Computed values

At the DFT (r2SCAN) level, the neutral point defect P_Bi in La₂Sc₂Bi₂P [No. 139] (pure-element reservoirs, 35-atom supercell) shows a ΔEf of 0.04 eV.
According to r2SCAN+SOC, the neutral point defect Ge_Au (next to 11 Au and 1 Ge) in Au₈Ge [No. 139] (in the germanium-rich limit, using a cell of 27 atoms) (remark: doubtful: it includes the strain energy of another functional's geometry) has a ΔEf of 0.51 eV.
At the vdW-DF-cx level, the neutral point defect Cd_Zn (site 2 of 2) in CdSnZn₂O₄ [No. 6] (pure-element reservoirs, 32-atom supercell) (remark: doubtful: a label or description may not fit the structure that was computed) shows a ΔEf of 1.07 eV.
At the PET-OMat-S (machine-learned potential) level, the neutral point defect V_As (next to 3 Al and 1 Ga) in Ga₃Al₃N₄As₂ [No. 156] (pure-element reservoirs, 36-atom supercell) shows a ΔEf of -0.84 eV.
At the PET-OMat-S (machine-learned potential) level, a neutral Pd-on-Ga antisite in Pd6CuGa [P4/mmm] (32-atom cell, from the pure elements) shows a ΔEf of 1.58 eV.
According to AM05, the neutral point defect Al_P in SrAl₂P₂ [No. 194] (pure-element reservoirs, 40-atom supercell) (remark: doubtful: it includes the strain energy of another functional's geometry) has a ΔEf of 3.46 eV.
At the r2SCAN+D3(BJ) level, the neutral point defect Ti_Zr in ZrTiPd₂Cu₂Al₂ [No. 115] (pure-element reservoirs, 32-atom supercell) (remark: doubtful: it includes the strain energy of another functional's geometry) shows a ΔEf of 0.38 eV.
According to rMS-RPBEl, the neutral point defect v_N (site 1 of 6) in HfNb₃V₂N₆ [No. 156] (pure-element reservoirs, 48-atom supercell) (remark: doubtful: it includes the strain energy of another functional's geometry) has a ΔEf of 1.98 eV.
At the r2SCAN+D3(BJ)-ATM level, a neutral Pd-on-Ga antisite in Y2Pd2Ga [P4/mbm] (30-atom cell, from the pure elements) shows a ΔEf of -0.03 eV.
At the r2SCAN+SOC level, a neutral Si vacancy (next to 2 Hf, 9 Si and 3 Ti) in Hf2TiNbSi8 [C222] (36-atom cell, from the pure elements) (remark: doubtful: it includes the strain energy of another functional's geometry) shows a ΔEf of 2.11 eV.
According to hybrid DFT (HSE06), a neutral Y vacancy in YIn3Te4 [R-3m] (32-atom cell, from the pure elements) (remark: doubtful: it includes the strain energy of another functional's geometry) has a ΔEf of 3.95 eV.
At the PET-MAD-S 1.6 (machine-learned potential) level, the neutral point defect Ti_Ga in Ti₂Ru₃Ga [No. 164] (pure-element reservoirs, 36-atom supercell) shows a ΔEf of -0.33 eV.
At the r2SCAN+SOC level, the neutral point defect Ti_Ru in Ti₃Ru₂Cu [No. 123] (pure-element reservoirs, 24-atom supercell) (remark: doubtful: it includes the strain energy of another functional's geometry) shows a ΔEf of 2.16 eV.
At the DFT (r2SCAN) level, the neutral point defect V_Mo in MoPd₃ [No. 139] (in the molybdenum-rich limit, using a cell of 36 atoms) shows a ΔEf of 0.67 eV.
At the hybrid DFT (HSE06) level, the neutral point defect V_Zn in LaAg₂Zn [No. 166] (pure-element reservoirs, 32-atom supercell) (remark: doubtful: it includes the strain energy of another functional's geometry) shows a ΔEf of 1.07 eV.
According to rVV10, a neutral Co vacancy in Co2PdAl3 [P4/mmm] (24-atom cell, from the pure elements) has a ΔEf of 1.44 eV.
At the vdW-DF-C09 level, the neutral point defect Rhᵢ in Ba₆RhSb₂ [No. 157] (pure-element reservoirs, 27-atom supercell) (remark: doubtful: it includes the strain energy of another functional's geometry) shows a ΔEf of -0.55 eV.
At the DFT (r2SCAN) level, the neutral point defect Mo_Ta in Ta₂MoN₃ [No. 187] (pure-element reservoirs, 24-atom supercell) shows a ΔEf of 1.58 eV.
According to BLYP, a neutral Zn vacancy in TiAuZn2 [Fm-3m] (32-atom cell, from the pure elements) (remark: doubtful: it includes the strain energy of another functional's geometry) has a ΔEf of 0.10 eV.
According to DFT-PBEsol, the neutral point defect V_Ru in RuNiCuAl₃ [No. 156] (pure-element reservoirs, 36-atom supercell) has a ΔEf of 1.08 eV.
According to DFT-PBEsol, a neutral Ni-on-Ti antisite in MgTiNi4 [F-43m] (24-atom cell, from the pure elements) has a ΔEf of 2.02 eV.
According to hybrid DFT (HSE06), a neutral Ag-on-Pd antisite in Sr5Pd2Ag [Fmmm] (32-atom cell, from the pure elements) (remark: doubtful: it includes the strain energy of another functional's geometry) has a ΔEf of 1.09 eV.
According to DFT-PBEsol, the neutral point defect V_Al (site 3 of 5) in InAl₇N₈ [No. 8] (pure-element reservoirs, 32-atom supercell) (remark: doubtful) has a ΔEf of 9.12 eV.
At the PET-OMat-S (machine-learned potential) level, the neutral point defect V_Mn in Cu2Sb-type MnAlGe (pure-element reservoirs, 24-atom supercell) shows a ΔEf of 1.04 eV.